orthorhombic CuZn₃Ga(100) (Cmcm, no. 63) (6.4-Å-thick slab) was studied in HSE06 hybrid DFT, where its WF equals 4.54 eV.
monoclinic Sr₂Pd₂Ga (C2/c, no. 15) was studied in MACE-MPA-0 (machine-learned potential) (remark: without LO-TO splitting), where its highest-frequency Γ mode without LO–TO splitting equals 178 cm-1.
trigonal Ni₂AgCuIn₂(112̄0) (P3m1, no. 156) (4.3-Å-thick slab) was studied in TM, where its WF equals 4.18 eV.
Within DFT-LDA, a substitutional phosphorus impurity at the nitrogen site in rhombohedral Hf₆InN (R3̄, no. 148) (1-in-4 replacement) (remark: doubtful: it includes the strain energy of another functional's geometry) is found to have a ΔE_sub of 3.13 eV.
Within r2SCAN meta-GGA, monoclinic Zr₈N₃O₂(110) (C2/m, no. 12) (11.0-Å-thick slab) is found to have a mean nearest-neighbour (NN) spacing of 2.214 Å, an extent of the slab's atomic coordinates along the surface normal of 9.319 Å and a shortest interatomic distance of 2.139 Å.
A substitutional sulfur impurity at the selenium site (site 1 of 4) in rhombohedral Sc₂GeSe₄ (R3m, no. 160) (1-in-16 replacement) was studied in rVV10, where its electronic DOS in a window of about ±0.4 eV centered on the Fermi energy equals 0.181 states/eV per atom.
A neutral lanthanum monovacancy in orthorhombic La₂Ni₂Ga (Cmmm, no. 65) (30-atom supercell, referenced to the pure elements) was studied in MACE-MPA-0 (machine-learned potential), where its E_f equals 2.96 eV.
A substitutional manganese impurity at the iron site in a sheet of FeNiTe (1-in-8 replacement) was studied in HSE06 hybrid DFT, where its largest atomic spin magnetic moment equals 4.185 μB.
Within r2SCAN meta-GGA, trigonal Cs₃ClBr₂(101̄0) (P3̄m1, no. 164) (13.0-Å-thick slab) is found to have a computed minimum vertical band gap of 3.742 eV.
Within rVV10, monoclinic InGa₅Se₂S₄ (Cm, no. 8) is found to have a reciprocal of the direction-averaged inverse hole effective mass of 0.223 m_e.
Within optB88-vdW, D88 Zr₅Si₃ is found to have an electronic DOS in a window of about ±0.4 eV centered on the Fermi energy of 0.548 states/eV per atom.
PbSnSSe (P21/m) was studied in HSE06 hybrid DFT, where its shortest interatomic distance equals 2.650 Å.
Within optB88-vdW, monoclinic Au₆Ag₂Zn₃ (C2/m, no. 12) (remark: doubtful: it includes the strain energy of another functional's geometry) is found to have a formation energy from the elements of -0.13 eV/atom.
Within r2SCAN+D3(BJ), monoclinic MgBe₂Te₃(010) (Cc, no. 9) (6.3-Å-thick slab) is found to have an E_surf of 0.55 J m-2.
Within HSE12, a neutral native oxygen interstitial in cubic Cu₆BiO₈ (Fm3̄m, no. 225) (calculated in a cell of 30 atoms) is found to have an electronic DOS in a window of about ±0.4 eV centered on the Fermi energy of 0.355 states/eV per atom.
orthorhombic Hf₂TiMoN₂(010) (Amm2, no. 38) (3.7-Å-thick slab) was studied in r2SCAN meta-GGA, where its computed band gap equals 0.00 eV.
monoclinic YRuAl₁₁ (C2/m, no. 12) was studied in HSE06 hybrid DFT, where its electronic DOS in a window of about ±0.4 eV centered on the Fermi energy equals 0.344 states/eV per atom.
Within HSE06 hybrid DFT, tetragonal ScFe₄Si₂(001) (P4₂/mnm, no. 136) (5.6-Å-thick slab) is found to have a computed band gap of 0.00 eV.
Within optB86b-vdW, a slab cut parallel to the (100) plane of MoB (approximately 8 Å thick, with W on the outermost Mo sites) is found to have an electronic DOS in a window of about ±0.2 eV centered on the Fermi energy of 0.587 states/eV per atom.
Within r2SCAN meta-GGA, a neutral native titanium interstitial in cubic Mg₆TiO₈ (Fm3̄m, no. 225) (30-atom supercell, referenced to the pure elements) (remark: doubtful) is found to have an E_f of 0.36 eV.
Within PET-OMat-S (machine-learned potential), hexagonal MnNiSn (P6₃/mmc, no. 194) is found to have an elastic tensor component C44 of 29.57 GPa, a Poisson's ratio νH in the Hill approximation of 0.383, a longitudinal wave speed cL in a polycrystal of 3.981 km s⁻¹, an aggregate shear-wave velocity VS of 1.736 km s⁻¹ and a ΘD (elastic) of 235.9 K.
hexagonal Y₆MnSn₂ (P6̄2m, no. 189) was studied in r2SCAN meta-GGA, where its formation energy from the elements equals -0.54 eV/atom.
Within HSE06 hybrid DFT, a neutral palladium-on-indium antisite defect in cubic PdCu₄In (F4̄3m, no. 216) (24-atom supercell, referenced to the pure elements) (remark: doubtful: it includes the strain energy of another functional's geometry) is found to have an E_f of 0.23 eV.
Within DFT (PBEsol), a neutral arsenic monovacancy (site 2 of 6) in monoclinic In₄Al₃As₆Sb (Cm, no. 8) (42-atom supercell, referenced to the pure elements) is found to have an E_f of 2.41 eV.